At the r2SCAN+U level, VOClF in Cc, #9 shows a bulk modulus K of 38 GPa.
According to r2SCAN, VOF in P21/c has a net magnetic moment μ of 0.0 μB/atom.
At the r2SCAN level, the nickel antimonide Ni5Sb in P-62m, #189 (remark: the magnetic order is undecided) shows a largest site-resolved magnetic moment of 0.43 Bohr magnetons, a saturation magnetization of 0.00 T, an abs(P(EF)) of 0.0 % and a ferromagnetic stabilization energy relative to the lowest competing magnetic order of -1.6 meV per magnetic atom.
According to r2SCAN, ZrAuAl intermetallic in F-43m, #216 has a volume per atom of 21 Å3/atom.